Computed values

tetragonal Co8Rh (I4/mmm)
functional: r2SCAN meta-GGA
remark: without LO-TO splitting
maximum zone-center phonon frequency (no LO-TO splitting): 275 cm^-1

orthorhombic AlRu2P (Cmcm)
functional: PET-MAD-S 1.6 (machine-learned potential)
remark: without LO-TO splitting
maximum zone-center phonon frequency (no LO-TO splitting): 491 cm^-1

tetragonal Rh4Sc5La (P4/mmm)
functional: PET-OMat-S (machine-learned potential)
remark: without LO-TO splitting
maximum zone-center phonon frequency (no LO-TO splitting): 327 cm^-1

monoclinic SnFe5 (C2/m)
functional: GGA-PBEsol
remark: without LO-TO splitting
maximum zone-center phonon frequency (no LO-TO splitting): 330 cm^-1